{"formula": "CH2C(C)CH* on CN-precovered Ru(0001), 3.9 CN nm⁻²", "case": "surface cell area 1.02 nm²", "xc": "rev-vdW-DF2", "net Bader charge on the adsorbate [e]": -0.69, "work function change on adsorption [eV]": -0.24, "highest harmonic wavenumber of the adsorbate [cm-1]": 3145}
{"formula": "Mo((CH3)3CN)2(N(CH3)2)2 adsorbed on Mo(110) precovered with 9.1 NH per nm²", "case": "1.75 nm² cell", "xc": "rev-vdW-DF2", "remark": "it may split as it lands", "net Bader charge on the adsorbate [e]": -0.09, "work function change on adsorption [eV]": -0.06, "highest harmonic wavenumber of the adsorbate [cm-1]": 3050}